First-principles data

tetragonal LiNi4Co4Ga3O16 in #115, (001) surface plane
functional: r2SCAN
E_ads of OH (r2SCAN): 0.42 eV

orthorhombic SrCo2GeN in #63, (112) surface plane
functional: r2SCAN
E_ads of OH (r2SCAN): -1.32 eV
r²SCAN adsorption energy of Cl: -2.25 eV
E_ads(Cl) − E_ads(OH) (r²SCAN): -0.93 eV

AgPd3S4 in Cmmm, (021) surface, slab: large
functional: r2SCAN
E_ads of OH (r2SCAN): 0.47 eV
E_ads of OOH (r2SCAN): 3.81 eV
adsorption energy of OH relative to that of OOH at the r²SCAN level: -3.34 eV

trigonal Cs2Pd3Ir6Te12 in #162, (0001) surface plane, slab: large
functional: r2SCAN
E_ads of OH (r2SCAN): 0.69 eV
E_ads of OOH (r2SCAN): 3.66 eV
adsorption energy of OH relative to that of OOH at the r²SCAN level: -2.97 eV

ZrIn2 in I41/amd, (116) surface, slab: large
functional: r2SCAN
E_ads of OH (r2SCAN): -1.59 eV
E_ads of N2 (r2SCAN): -1.04 eV
adsorption energy of OH relative to that of N2 at the r²SCAN level: -0.56 eV

CuBe3 in P-4m2, (101) surface
functional: r2SCAN
E_ads of OH (r2SCAN): -2.12 eV
r²SCAN adsorption energy of Cl: -1.82 eV
E_ads(Cl) − E_ads(OH) (r²SCAN): 0.30 eV

monoclinic RhPd6Ag7Zn6 in #8, (001) surface plane, slab: large
functional: r2SCAN
E_ads of OH (r2SCAN): -0.37 eV
E_ads of OOH (r2SCAN): 3.20 eV
adsorption energy of OH relative to that of OOH at the r²SCAN level: -3.56 eV

trigonal PtTi4Te8 in #164, (0001) surface plane, slab: large
functional: r2SCAN
E_ads of OH (r2SCAN): -0.12 eV

rhombohedral ScZrCu2As3 in #160, (0001) surface plane
functional: r2SCAN
E_ads of OH (r2SCAN): 0.93 eV

hexagonal TiBeSi in #194, (10-12) surface plane
functional: r2SCAN
E_ads of OH (r2SCAN): -2.33 eV
r²SCAN adsorption energy of Cl: -2.49 eV
E_ads(Cl) − E_ads(OH) (r²SCAN): -0.16 eV

Ti2TcAl in Cmcm, (110) surface
functional: r2SCAN
E_ads of OH (r2SCAN): -1.97 eV
r²SCAN adsorption energy of Cl: -2.21 eV
E_ads(Cl) − E_ads(OH) (r²SCAN): -0.24 eV

monoclinic Ni25RhPt5AuGe30BAs in #6, (011) surface plane, slab: large
functional: r2SCAN
E_ads of OH (r2SCAN): -1.50 eV

PdRuSbTe3 in Pm
functional: r2SCAN
E_ads of OH (r2SCAN): 0.30 eV
E_ads of OOH (r2SCAN): 3.71 eV

Tm2GeO5 in P21/c, (10-2) surface
functional: r2SCAN
E_ads of OH (r2SCAN): 1.49 eV

orthorhombic LiTi3O4 in #38, (001) surface plane, slab: large
functional: r2SCAN
E_ads of OH (r2SCAN): -1.77 eV